First-principles data

Formula; Space group; System; Method; Remark; ¹³⁷Ba nuclear quadrupole coupling constant [MHz]; Voronoi atomic spin population ρ [electrons]
monoclinic hafnium oxide; P2₁/c; (Ba_{Hf} + F_{O}) complex, charge 0, spin 1/2, on the O site with 3 Hf at a mean 2.08 Å, about C1 symmetry, nucleus: Ba with 1 F at 2.40 Å and 7 O at 2.40 to 3.25 Å, part of the defect, 4.43 Å from the atom with the most spin; r2SCAN on HSE06 geometries; this charge is never the stable one; -116; 0.024